Simulation summary

According to WC, Zr4O2SbS in P-6m2 has a density of states within about 0.2 eV of the Fermi energy of 0.509 states/eV per atom.

According to HSEsol, Ag2TeS in Cmc21 has a density of states within about 0.2 eV of the Fermi energy of 0.063 states/eV per atom.

According to DFT-r2SCAN, a 2D slab of HfTaS2Se2 (biaxially strained in plane by +4.8%) has a density of states within about 0.2 eV of the Fermi energy of 0.502 states/eV per atom, an E_strained − E_unstrained of 49.66 meV per atom and a mean normal membrane stress (tension positive) of 4.121 N/m.

According to DFT-r2SCAN, TaAl2 in P6422, No. 181 (using the TaRu2 cell parameters) has a density of states within about 0.2 eV of the Fermi energy of 0.579 states/eV per atom.

At the WC level, Mg4Pd3Cu in R-3m shows a density of states within about 0.2 eV of the Fermi energy of 0.359 states/eV per atom.

According to DFT (LDA), fcc indium has a density of states within about 0.2 eV of the Fermi energy of 0.419 states/eV per atom, an average electron speed at the Fermi level of 15.24 10⁵ m/s and an E − E(I4/mmm) of 0.62 meV per atom.

According to TPSS, Zr2PdCu in P4/mmm, No. 123 (+2% axial strain in the [110] direction) has a density of states within about 0.2 eV of the Fermi energy of 1.097 states/eV per atom and an average electron speed at the Fermi level of 3.357 10⁵ m/s.

According to HSEsol, ScAu6Bi in P4/mmm, No. 123 has a density of states within about 0.2 eV of the Fermi energy of 0.332 states/eV per atom.

At the DFT-PBEsol level, Sr in Im-3m (-0.75% biaxial strain in the (111) plane) shows a density of states within about 0.2 eV of the Fermi energy of 1.110 states/eV per atom, an average electron speed at the Fermi level of 2.907 10⁵ m/s, an E_strained − E_unstrained of 1.217 meV per atom and a direction-averaged in-plane stress σip (positive for tension) of -0.269 GPa.

According to DFT-PBEsol, V6WRu in P4/mmm, No. 123 has a density of states within about 0.2 eV of the Fermi energy of 0.955 states/eV per atom.

According to rev-vdW-DF2, Ta2Ti2WRu3 in P4mm has a density of states within about 0.2 eV of the Fermi energy of 0.494 states/eV per atom.

At the BEEF-vdW level, Ti2Cu3Ru in Cmmm, No. 65 shows a density of states within about 0.2 eV of the Fermi energy of 0.968 states/eV per atom.